Computed values

We ran r²SCAN+rVV10 on the reaction O-AlMe(OiPr)* → O-AlHMe* + Me2C=O (β-hydride elimination; following O-H* + AlMe2(OiPr) → O-AlMe(OiPr)* + CH4; the grafted Al is bonded to one O and one OH of the surface) on hydroxyl-terminated α-Al2O3(0001), 15.3 bridging OH per nm² (cell cross-section 1.37 nm² parallel to the surface) and found that its R(Al-H) in the transition-state geometry, new bond is 1.71 Å, its TS bond length of the C–H bond that is cleaved is 2.05 Å, its TS bond length of the Al–O bond that is cleaved is 2.30 Å and its lower-bound estimate of the transition structure's imaginary frequency is 278 cm-1.